First-principles data

* Cu3Mn4ThO12 (Im-3): r²SCAN+U bare plasma frequency ωpl 2.48 eV, √⟨v_F²⟩ 3.37 ×10⁵ m/s, ρ0λ product 28.8 ×10⁻¹⁶ Ω m², degree of spin polarization of the current 100 %
* Ba2PtBi2 (C2/m): r²SCAN+rVV10 real part of the dielectric constant at a wavelength of 633 nm 6.3, imaginary part of the dielectric function at 633 nm 9.8
* K₃AlP₂ (P1̄): HSE06 calculated minimum direct band gap 1.41 eV, calculated E_gap with SO coupling 1.41 eV
* HgNp(PO₄)₂ (C2/m): r2SCAN energy above the ground-state hull 5 meV per atom, cohesive energy 5.29 eV atom⁻¹, D_calc 5.56 g/cc, E_form (SOC) -2.429 eV atom⁻¹
* Ca₃SF₃ (R3̄): r2SCAN conduction-band effective mass parallel to the ab plane 1.5 m_e, electron effective mass along c 4.7 m_e
* Sr2Mg3Zn4Al (P-4m2): r2SCAN Bader volume averaged over Sr sites 21.3 Å3, Bader volume averaged over Mg sites 9.7 Å3, Bader volume averaged over Zn sites 34.4 Å3, Bader volume averaged over Al sites 23.1 Å3
* C₁₅H₁₃Br₂ClN₂O₃ (P1̄): r²SCAN+rVV10 electric field gradient Vzz at Cl 35.1 ×10²¹ V/m², Cl quadrupolar asymmetry parameter ηQ 0.06, magnitude of the Cl quadrupole coupling constant 69.3 MHz, highest pure quadrupole resonance frequency of chlorine 34.7 MHz
* La₂MgFeO₆ (C2/m): r²SCAN+U elastic stiffness C46 -11.1 GPa
* Sc₅Au₂Si₂ (Cmce): r2SCAN ΔHf -0.81 eV atom⁻¹
* ScHfRhZn (P4mm): r2SCAN Bader volume averaged over Sc sites 11.3 Å3, Bader volume averaged over Hf sites 14.5 Å3, Bader volume averaged over Rh sites 23.7 Å3, Bader volume averaged over Zn sites 20.7 Å3
* KNiAsF₆ (P3): HSE06 magnitude of the largest Ni magnetic moment within atomic spheres 1.73 μB
* potassium gadolinium tungstate (C2/c): r²SCAN shifted to the HSE06 gap refractive index in the long-wavelength limit 2.09, ε∞ 4.37, refractive index at a wavelength of 589 nm 2.15, long-wavelength refractive-index anisotropy 0.080, Δn at 589 nm 0.085, Abbe value 27; vs experiment: refractive index = 2.02 (at 800 nm)
* CsFeI4 (Ccce): r²SCAN+U+rVV10 energy above the ground-state hull 70 meV per atom, D_calc 3.94 g/cc, E_form (SOC) -0.764 eV atom⁻¹
* La5Pd (Cmmm): r2SCAN bare plasma frequency ωpl 3.27 eV, √⟨v_F²⟩ 3.35 ×10⁵ m/s, ρ0λ product 16.7 ×10⁻¹⁶ Ω m², lowest Drude plasma frequency 3.02 eV, maximum plasma frequency 3.59 eV, ρλ along the most favorable axis 14.0 ×10⁻¹⁶ Ω m²
* SrSc₃(BO₃)₄ (R32): r2SCAN electric field gradient Vzz at Sr -2.47 ×10²¹ V/m², Sr quadrupolar asymmetry parameter ηQ 0.00, magnitude of the Sr quadrupole coupling constant 18.2 MHz, highest pure quadrupole resonance frequency of strontium 3.03 MHz, electric field gradient Vzz at Sc 2.09 ×10²¹ V/m², Sc quadrupolar asymmetry parameter ηQ 0.72
* GaMo3Te3 (P63/m): HSE06 calculated bandgap energy 0.00 eV